{"formula": "CoRu7", "sg": "P-6m2", "case": "calculated at 300 K", "xc": "DFT (r2SCAN)", "ω at 50% κph accumulation [cm⁻¹]": 148, "ω at 90% κph accumulation [cm⁻¹]": 206}
{"formula": "Mn2NiO8", "sg": "P-3", "case": "calculated at 300 K", "xc": "r²SCAN+U+rVV10", "ω at 50% κph accumulation [cm⁻¹]": 55, "ω at 90% κph accumulation [cm⁻¹]": 158}